cubic HfFe5 intermetallic (space group F-43m), at 5 GPa / optB88-vdW / volume per atom: 12.5 Å³/atom
orthorhombic CaLa2AgAl3Ge2 (space group Amm2) / r2SCAN+SOC / volume per atom: 22.7 Å³/atom
orthorhombic cesium gold fluoride (Cs2AuF) (space group Cmcm) / hybrid DFT (HSE06) / volume per atom: 36.0 Å³/atom
cubic calcium manganese chromium selenide (CaMnCr4Se8) (space group F-43m), +0.5% uniaxial strain along [111] / DFT (r2SCAN) / volume per atom: 23.0 Å³/atom
trigonal scandium silver telluride (ScAgTe2) (space group P-3m1) / r2SCAN+D3(BJ) / volume per atom: 25.9 Å³/atom
tetragonal ZnHfBi intermetallic (space group P4/nmm) / DFT (PBEsol) / volume per atom: 21.7 Å³/atom
BaPdGe3 (space group I4mm), -1% uniaxial strain along [110] / r2SCAN+D3(BJ)-ATM / volume per atom: 21.4 Å³/atom
tetragonal Al2PAs (space group P-4m2), at 8 GPa / DFT (LDA) / volume per atom: 19.7 Å³/atom